First-principles data

- Cd<sub>3</sub>Zn<sub>3</sub>S<sub>4</sub>Te<sub>2</sub> (Cm), neutral Cd-on-Te antisite defect (Cd<sub>Te</sub>) (next to 1 Cd and 3 Zn), 36-atom cell, μ<sub>i</sub> = μ<sub>i</sub>(pure element): SevenNet-l3i5+D3(BJ) (machine-learned potential) formation energy 1.87 eV
- Ba<sub>2</sub>SrHf<sub>2</sub>O<sub>7</sub> (I4/mmm), neutral Sr-on-Hf antisite defect (Sr<sub>Hf</sub>), 24-atom cell, μ<sub>i</sub> = μ<sub>i</sub>(pure element): BEEF-vdW (remark: doubtful: it includes the strain energy of another functional's geometry) formation energy 9.70 eV
- PbSi2C3 (P3m1), neutral C vacancy (site 3 of 6), 36-atom cell, from the pure elements: PBEsol+D3(BJ) (remark: doubtful: it includes the strain energy of another functional's geometry) formation energy -1.18 eV
- Sr<sub>3</sub>Zn<sub>3</sub>Al (P-1), neutral Sr vacancy defect (Vac<sub>Sr</sub>) (15-fold site), 28-atom cell, μ<sub>i</sub> = μ<sub>i</sub>(pure element): r2SCAN+D4 formation energy 2.15 eV
- HfCu<sub>8</sub>In<sub>3</sub> (P3m1), neutral In vacancy defect (Vac<sub>In</sub>) (next to 12 Cu and 4 In), 36-atom cell, μ<sub>i</sub> = μ<sub>i</sub>(pure element): DFT-PBEsol formation energy 0.50 eV
- HfGeO4 (P21212), neutral Ge-on-Hf antisite, 24-atom cell, from the pure elements: SCAN (remark: doubtful: it includes the strain energy of another functional's geometry) formation energy 6.30 eV
- Sr2Ag3Zn4Sn (P-4m2), neutral Sr vacancy, 30-atom cell, from the pure elements: DFT-HSE06 (remark: doubtful: it includes the strain energy of another functional's geometry) formation energy 2.72 eV
- La2TiIr3Si4 (P-4m2), neutral H interstitial, 30-atom cell, from the pure elements: DFT-r2SCAN formation energy 0.07 eV
- Pt<sub>7</sub>PdGe<sub>2</sub>Si<sub>6</sub> (Pm), neutral Pt vacancy defect (Vac<sub>Pt</sub>) (site 4 of 7), 32-atom cell, μ<sub>i</sub> = μ<sub>i</sub>(pure element): PET-OMAD-S (machine-learned potential) formation energy 2.17 eV
- Nb<sub>2</sub>TiSiC<sub>4</sub> (P3m1), neutral Nb vacancy defect (Vac<sub>Nb</sub>) (site 1 of 2), 32-atom cell, μ<sub>i</sub> = μ<sub>i</sub>(pure element): DFT-r2SCAN formation energy 3.89 eV
- BeZnS2 (I-42d), neutral Be vacancy, 32-atom cell, from the pure elements: DFT-r2SCAN formation energy 5.04 eV
- TiW2Mo4Al (R-3m), neutral Al-on-Ti antisite, 32-atom cell, from the pure elements: MACE-MPA-0 (machine-learned potential) formation energy 0.59 eV
- Hf<sub>3</sub>Ti<sub>2</sub>Ge<sub>3</sub> (P6<sub>3</sub>/mcm), neutral native Ge interstitial (Ge<sub>i</sub>), 32-atom cell, μ<sub>i</sub> = μ<sub>i</sub>(pure element): DFT-PBEsol formation energy 0.35 eV
- BaMg<sub>2</sub>Ag<sub>4</sub> (I4/mmm), neutral Mg-on-Ag antisite defect (Mg<sub>Ag</sub>), 28-atom cell, μ<sub>i</sub> = μ<sub>i</sub>(pure element): DFT-r2SCAN formation energy 0.28 eV
- Ca2Pt4GaSn3 (P-4m2), neutral Ca vacancy, 30-atom cell, from the pure elements: DFT-PBEsol formation energy 3.26 eV
- Cd4Sn5GeO16 (P-1), neutral O vacancy (site 8 of 8), 26-atom cell, from the pure elements: DFT (LDA) (remark: doubtful: it includes the strain energy of another functional's geometry) formation energy 3.18 eV
- Ni<sub>3</sub>InSnSe<sub>2</sub> (R-3m), neutral Sn vacancy defect (Vac<sub>Sn</sub>), 28-atom cell, μ<sub>i</sub> = μ<sub>i</sub>(pure element): PET-OMat-S (machine-learned potential) formation energy 1.31 eV
- Ti<sub>6</sub>CuAl<sub>5</sub> (Cmmm), neutral Ti vacancy defect (Vac<sub>Ti</sub>) (next to 6 Al, 2 Cu and 4 Ti), 36-atom cell, μ<sub>i</sub> = μ<sub>i</sub>(pure element): DFT-HSE06 (remark: doubtful: it includes the strain energy of another functional's geometry) formation energy 2.13 eV
- V<sub>6</sub>PtIn (Pm-3), neutral In vacancy defect (Va<sub>In</sub>), 32-atom cell, μ<sub>i</sub> = μ<sub>i</sub>(pure element): r2SCAN+rVV10 formation energy 2.95 eV
- Zn<sub>6</sub>S<sub>3</sub>Se<sub>2</sub>Te (P3m1), neutral O interstitial (O<sub>i</sub>), 36-atom cell, μ<sub>i</sub> = μ<sub>i</sub>(pure element): SevenNet-0+D3(BJ) (machine-learned potential) formation energy -0.65 eV
- InAlAsSb (P-4m2), neutral Sb-on-Al antisite defect (Sb<sub>Al</sub>), 32-atom cell, μ<sub>i</sub> = μ<sub>i</sub>(pure element): DFT-PBEsol formation energy 1.71 eV
- ordered Al<sub>0.5</sub>Ga<sub>0.5</sub> (R-3m), neutral Al vacancy defect (Vac<sub>Al</sub>), biaxial ε<sub>∥</sub> = -1.5% in (0001) ({111} in cubic indices), 32 atoms/cell, Al-rich chemical potentials: PET-MAD-S 1.6 (machine-learned potential) formation energy 0.15 eV
- V<sub>2</sub>AlN (P6<sub>3</sub>/mmc), neutral vanadium vacancy defect (Va<sub>V</sub>), 32-atom cell, μ<sub>i</sub> = μ<sub>i</sub>(pure element): DFT-HSE06 (remark: doubtful: it includes the strain energy of another functional's geometry) formation energy 1.70 eV
- Sn<sub>3</sub>Ge<sub>4</sub> (Cm), neutral Ge vacancy defect (Vac<sub>Ge</sub>) (site 3 of 8), Ge-rich limit, 42-atom supercell: DFT-PBEsol (remark: doubtful: it relaxed to a cell whose proportions differ from the given one's by over 8%) formation energy 1.43 eV
- Pd<sub>2</sub>CuIn (I4/mmm), neutral Cu-on-In antisite defect (Cu<sub>In</sub>), 32-atom cell, μ<sub>i</sub> = μ<sub>i</sub>(pure element): DFT-HSE06 (remark: doubtful: it includes the strain energy of another functional's geometry) formation energy 1.37 eV
- Ti3Ga2N (P4132), neutral Ga vacancy, 24-atom cell, from the pure elements: vdW-DF (remark: doubtful: it includes the strain energy of another functional's geometry) formation energy 1.57 eV
- K<sub>2</sub>Sn<sub>2</sub>S<sub>5</sub> (C2/c), neutral S vacancy defect (Vac<sub>S</sub>) (site 3 of 3), 36-atom cell, μ<sub>i</sub> = μ<sub>i</sub>(pure element): PET-MAD-S 1.6 (machine-learned potential) formation energy 1.34 eV
- Zr<sub>3</sub>RhGa<sub>5</sub> (P31m), neutral native Rh interstitial (Rh<sub>i</sub>), 27-atom cell, μ<sub>i</sub> = μ<sub>i</sub>(pure element): DFT-HSE06 (remark: doubtful: it includes the strain energy of another functional's geometry) formation energy 2.01 eV
- Y<sub>2</sub>PtNi<sub>3</sub>Si<sub>4</sub> (P-4m2), neutral Y vacancy defect (Vac<sub>Y</sub>), 30-atom cell, μ<sub>i</sub> = μ<sub>i</sub>(pure element): DFT-PBEsol formation energy 4.83 eV
- scheelite-type YVO<sub>4</sub> (I4<sub>1</sub>/a), neutral Y vacancy defect (Va<sub>Y</sub>), 24-atom cell, μ<sub>i</sub> = μ<sub>i</sub>(pure element): DFT-PBEsol formation energy 14.69 eV
- Zn<sub>3</sub>SSe<sub>2</sub> (P3m1), neutral H interstitial (H<sub>i</sub>), 36-atom cell, μ<sub>i</sub> = μ<sub>i</sub>(pure element): DFT-HSE06 (remark: doubtful: it includes the strain energy of another functional's geometry) formation energy 2.58 eV
- Ag5Cu2 (C2/m), neutral Cu vacancy, 35-atom cell, Cu-rich: DFT-PBEsol formation energy 0.63 eV